Calculated properties

Task: estimate the DFT (r2SCAN) result for the neodymium copper tungsten oxide NdCuW2O8 (space group P-1, #2).
Answer: crystallographic density D_x 7.17 g cm⁻³ and formation energy ΔE_cp relative to the most competing phases 32 meV atom⁻¹

Q: What does r2SCAN+rVV10 give for Cs2OsO4Cl2 (space group P-4, #81)?
A: The formation energy from the elements is -1.5 eV per atom.

Q: What does DFT (r2SCAN) give for intermetallic LuScAl2 (space group Fm-3m, #225)?
A: The net magnetization is 0.0 μB/atom.

Q: What does DFT (r2SCAN) give for the molybdenum chromium boride MoCrB8 (space group P2/m, #10)?
A: The crystallographic density D_x is 4.92 g cm⁻³, the formation energy ΔE_cp relative to the most competing phases is 69 meV atom⁻¹, the cohesive energy is 6.07 eV per atom and the N(E_F) is 0.08 per eV per atom.